Simulation summary

Within PBEsol, a substitutional S impurity at the P site (site 3 of 7) in AlGa$_{6}$P$_{7}$ (R3m, no. 160) (site fraction 1/21) is found to have a theoretical maximum gap around the Fermi energy of 1.118 eV and a theoretical E$_{gap}$ (HOMO-LUMO) of 0.000 eV.

A substitutional Sb impurity at the Te site in HgCu$_{2}$GeS$_{3}$Te (Cm, no. 8) (site fraction 1/4) was studied in HSE06, where its theoretical maximum gap around the Fermi energy equals 0.503 eV, its theoretical E$_{gap}$ (HOMO-LUMO) equals 0.503 eV, its net μ$_{spin}$ per cell equals 1 μ_B and its maximum spin magnetic moment on a single atom equals 0.216 μ_B.